| formula | space group | system | functional | net magnetic moment μ [μ_B/atom] |
|---|---|---|---|---|
| triclinic InMnAgTe3 | P1 | -3% biaxial strain in the (100) plane | HSE06 hybrid DFT | 0.00 |
| orthorhombic NiPtCo | Imm2 | - | PBEsol+SOC | 0.90 |
| CuAu-I-type PdMn | - | +1% biaxial strain in the (001) plane, other dimensions held | LAK | 0.00 |
| cubic trichromium silicide (Cr3Si) | Fm-3m | - | DFT-LDA | 0.00 |